| Compound | Symmetry | System | Method | Remark | Result |
|---|---|---|---|---|---|
| Cl at the coincidence interface of Rh(111) with Ti-terminated TiN(111) | - | one solute atom per 1.00 nm², matched at 16:13 surface cells, rotated by 13.9°, TiN strained by -0.4% and -0.4% | r²SCAN | this method missed its lab check; an idealized interface, with no sites tried inside the TiN; the conductor would break within itself first | Rice-Wang ΔW<sub>sep</sub> per solute, solute retained on the cleaved TiN surface (< 0 embrittling) -5.85 eV; change in work of separation per unit area, solute on the TiN fracture surface -0.94 J/m^2 |
| ZrCo<sub>6</sub>Ge<sub>6</sub> | P6/mmm | r2SCAN structure | r2SCAN + Boltzmann transport with a constant mean free path | this method missed its lab check; the bands' parts of the mean Hall coefficient nearly cancel, so unequal scattering could change even its sign; so anisotropic that a polycrystal's value can lie far from the mean | weak-field ordinary Hall coefficient at 295 K with the magnetic field along the a axis 0.569 ×10⁻¹⁰ m³/C; R<sub>H</sub> (ordinary, B → 0, B ∥ c, T = 295 K, negative if electron-like) 5.43 ×10⁻¹⁰ m³/C; ordinary ⟨R<sub>H</sub>⟩ (295 K, B → 0, orientation average) 2.19 ×10⁻¹⁰ m³/C |
| 4-atom Ta nanocluster on the hydroxylated α-Al<sub>2</sub>O<sub>3</sub>(0001) surface carrying 15.3 bridging OH per nm² | - | lowest heaped or upright form | r2SCAN+rVV10 | - | smallest Ta-Ta separation within the cluster 2.51 Å; shortest interatomic distance to O in the surface 2.25 Å; q<sub>B</sub>(cluster) 0.22 e; Σm_Hirshfeld over the cluster atoms (spin only) 0.1 μ_B; E<sub>adh</sub> (vs. isolated cluster at its as-adsorbed geometry, positive if bound) 2.66 eV |
| B-Nb<sub>2</sub>O<sub>5</sub> | C2/c | hydrogen at the oxygen position, on the 8f site with 2 Nb neighbours at a mean 1.94 Å | HSE | - | closest hydrogen–niobium distance, charge state +1 1.91 Å; H displacement from the ideal lattice site, charge state +1 0.19 Å; closest hydrogen–niobium distance, charge state 0 1.92 Å; H displacement from the ideal lattice site, charge state 0 0.09 Å |
| second transition state in the aqueous cleavage of the Si-O bond of Si(OSiH3)2(OH)-OSiH3 (a cluster model of SiO2) by HF with H3PO4 | - | 3 further explicit waters, etchant at 1 mol/L, its parts already together, associative path; at this point: H transfer | B3LYP-D4/C-PCM | - | Si-O bond distance (bond to the leaving group) 1.815 Å; magnitude of the imaginary frequency ν‡ 578 cm^-1 |
| polar orthorhombic (Pca21) HfO2 with Y on 12.5% of the cation sites and compensating vacancies on 3.12% of the O sites | - | (111) film at +2% biaxial strain, one quasi-random Hf28Y4O62 cell, single domain, axis 1 the long one and 3 along the polarization as counted from fluorite | r²SCAN | not checked against measurements | stiffness matrix element C11 176 GPa; stiffness matrix element C22 338 GPa; stiffness matrix element C33 352 GPa; stiffness matrix element C23 94 GPa; stiffness matrix element C13 34 GPa; stiffness matrix element C12 54 GPa |
| an isolated pair of neutral Ni and Mo atoms | - | lowest electronic state found, head-on collision, by centre-of-mass energy | scalar-relativistic PBE0 | not checked against measurements | distance of closest approach at 1 eV 1.785 Å; distance of closest approach at 3 eV 1.654 Å; distance of closest approach at 10 eV 1.458 Å; distance of closest approach at 30 eV 1.252 Å; distance of closest approach at 100 eV 1.014 Å; distance of closest approach at 300 eV 0.803 Å |
| amorphous InGaZnO4 (cooled at 270 K/ps) | - | O atom (bonded to 3 In and 1 Ga at 1.84 to 2.31 Å), defect-free, quenched sample 4 | LAK on r2SCAN geometries | such values missed their lab check; a learned potential made the glass | ¹⁷O quadrupole coupling constant (C_Q) 2.96 MHz |